Simulation summary

[HSE06] spinel TiS2: computed direct gap Eg^dir = 0.25 eV, computed energy gap including spin-orbit interaction = 0.21 eV, computed smallest direct gap including spin–orbit coupling (SOC) = 0.21 eV; vs expt.: TiS2 (1T, P-3m1): band gap = 0.17 eV
[r2SCAN shifted to the HSE06 gap] α-LiUO6As: optical absorption edge at 1 μm⁻¹ (direct transitions only) = 4.71 eV, computed energy difference ΔE (absorption onset minus band gap) = 0.16 eV, optical absorption edge at 10 μm⁻¹ (direct transitions only) = 5.03 eV, coefficient of direct absorption for 589 nm light = 0.00 per μm, ideal PCE at 0.5 μm absorber thickness (direct transitions only) = 0.0 %
[r2SCAN+rVV10] monoclinic SnCd2Br6 (C2/m, #12): barycentre of the filled part of the Br 4p band referenced to the valence band edge Ev = -2.58 eV
[r2SCAN+rVV10] orthorhombic SBr3Cl (Pmn21, #31): energy spacing of the two uppermost valence bands = 0.00 eV
[HSE06] cubic MoZnBa2O6 (Fm-3m, #225): computed E_gap = 3.62 eV
[r2SCAN] cubic ZnPdY4 (F-43m, #216): optical absorption per unit volume of a small spherical particle in water between 400 and 700 nm = 20 μm²/μm³, optical absorption per unit volume of a small spherical particle in water between 700 and 1350 nm = 5.8 μm²/μm³
[r2SCAN] orthorhombic PdCoNiS4 (Imma, #74): ωp = 3.17 eV, rms Fermi velocity ⟨v_F²⟩^(1/2) = 4.07 ×10⁵ m/s, ρ·λ = 20.5 ×10⁻¹⁶ Ω m², minimum plasma energy ħω_p = 3.13 eV, ωp,max = 3.22 eV, ρλ along the most favorable axis = 19.8 ×10⁻¹⁶ Ω m²
[HSE06] hexagonal Co3Mg2O8 (P63mc, #186): magnitude of the largest Co magnetic moment within atomic spheres = 0.82 μ_B, magnitude of the largest O magnetic moment within atomic spheres = 0.18 μ_B
[r2SCAN] triclinic Pb6B10O21 (P-1, #2): elastic stiffness C24 = 25.5 GPa, elastic stiffness C25 = -9.5 GPa, elastic stiffness C26 = -1.0 GPa, elastic stiffness C34 = 17.9 GPa, elastic stiffness C35 = -9.9 GPa, elastic stiffness C36 = -9.4 GPa
[r2SCAN+U] pyrochlore Ni2Hg2SF6: antiferromagnetic ordering temperature = 2.8 K, magnetic transition temperature (MFA) = 29 K, paramagnetic Curie temperature θp = -86 K, bandwidth of spin-wave excitations = 14 meV
[HSE06] orthorhombic WMnN2 (Pbcm, #57): computed E_gap = 1.10 eV
[r2SCAN] cubic AlFeMnTi (F-43m, #216): minimum manganese–aluminum bond distance d_min = 2.61 Å, minimum titanium–iron bond distance d_min = 2.61 Å